Simulation summary

* ceria (CeO2) in Fm-3m, #225: RPA on RPBE's orbitals, for r2SCAN's lowest face surface energy γ (RPA) 0.94 J m⁻²
* WC-type HfS: RPA on RPBE's orbitals, for r2SCAN+rVV10's lowest face surface energy γ (RPA) 1.89 J m⁻²
* Zr2C in P-3m1, #164: RPA on RPBE's orbitals, for PBEsol's lowest face surface energy γ (RPA) 1.74 J m⁻²
* TaMoN in P4/nmm, #129: RPA on RPBE's orbitals, for r2SCAN+rVV10's lowest face surface energy γ (RPA) 1.78 J m⁻²
* L12 Ni3Ge: RPA on RPBE's orbitals, for r2SCAN's lowest face surface energy γ (RPA) 2.05 J m⁻²
* CuBe4Al in F-43m: RPA on RPBE's orbitals, for r2SCAN's lowest face surface energy γ (RPA) 1.63 J m⁻²
* AgZnAl2 in R-3m, #166: RPA on RPBE's orbitals, for r2SCAN's lowest face surface energy γ (RPA) 0.79 J m⁻²
* NbWB2 in Amm2, #38: RPA on RPBE's orbitals, for r2SCAN's lowest face surface energy γ (RPA) 3.11 J m⁻²
* Ba2Nb5O9 in P4/mmm, #123: RPA on RPBE's orbitals, for r2SCAN's lowest face surface energy γ (RPA) 1.26 J m⁻²
* CsCl-type RuSi in Pm-3m, #221: RPA on RPBE's orbitals, for r2SCAN's lowest face surface energy γ (RPA) 2.00 J m⁻²
* CaCdO2 in R-3m, #166: RPA on RPBE's orbitals, for r2SCAN+rVV10's lowest face surface energy γ (RPA) 0.80 J m⁻²
* TiNbMo in Fmm2, #42: RPA on RPBE's orbitals, for r2SCAN+rVV10's lowest face surface energy γ (RPA) 2.28 J m⁻²
* LaPd2Ga3 in P6/mmm, #191: RPA on RPBE's orbitals, for r2SCAN's lowest face surface energy γ (RPA) 1.36 J m⁻²
* TiAuAl2 in P4/mmm, #123: RPA on RPBE's orbitals, for r2SCAN's lowest face surface energy γ (RPA) 1.75 J m⁻²
* B2 NiAl in Pm-3m: RPA on RPBE's orbitals, for r2SCAN's lowest face surface energy γ (RPA) 1.82 J m⁻²
* HoMgNi in Cmcm, #63: RPA on RPBE's orbitals, for r2SCAN's lowest face surface energy γ (RPA) 0.83 J m⁻²
* LaIr2In7 in I4/mmm: RPA on RPBE's orbitals, for r2SCAN's lowest face surface energy γ (RPA) 1.04 J m⁻²
* SrZn2Sb2 in P-3m1, #164: RPA on RPBE's orbitals, for r2SCAN's lowest face surface energy γ (RPA) 0.38 J m⁻²
* MgB in R-3m, #166: RPA on RPBE's orbitals, for r2SCAN's lowest face surface energy γ (RPA) 0.98 J m⁻²
* YAu in Cmcm, #63: RPA on RPBE's orbitals, for r2SCAN+rVV10's lowest face surface energy γ (RPA) 1.26 J m⁻²
* MgTe in F-43m: RPA on RPBE's orbitals, for r2SCAN+rVV10's lowest face surface energy γ (RPA) 0.44 J m⁻²
* Pd4Al3Si in R3, #146: RPA on RPBE's orbitals, for r2SCAN's lowest face surface energy γ (RPA) 1.66 J m⁻²
* NbZn2Ga in P4/mmm, #123: RPA on RPBE's orbitals, for r2SCAN+rVV10's lowest face surface energy γ (RPA) 1.89 J m⁻²
* zinc-blende MgS: RPA on RPBE's orbitals, for r2SCAN's lowest face surface energy γ (RPA) 0.72 J m⁻²
* Zr2CN in R-3m, #166: RPA on RPBE's orbitals, for r2SCAN's lowest face surface energy γ (RPA) 1.88 J m⁻²
* PrAg2Al3 in P6/mmm, #191: RPA on RPBE's orbitals, for r2SCAN's lowest face surface energy γ (RPA) 1.33 J m⁻²
* zinc-blende GaAs in F-43m, #216: RPA on RPBE's orbitals, for optB86b-vdW's lowest face surface energy γ (RPA) 0.91 J m⁻²
* Ir2BeAl in Fm-3m: RPA on RPBE's orbitals, for r2SCAN's lowest face surface energy γ (RPA) 2.90 J m⁻²
* CaHfN2 in R-3m, #166: RPA on RPBE's orbitals, for r2SCAN+rVV10's lowest face surface energy γ (RPA) 1.24 J m⁻²
* Ti5Mo in P-1, #2: RPA on RPBE's orbitals, for r2SCAN's lowest face surface energy γ (RPA) 2.07 J m⁻²
* ReAl in P4/nmm, #129: RPA on RPBE's orbitals, for r2SCAN's lowest face surface energy γ (RPA) 1.96 J m⁻²
* L12 TiAl3: RPA on RPBE's orbitals, for r2SCAN's lowest face surface energy γ (RPA) 1.12 J m⁻²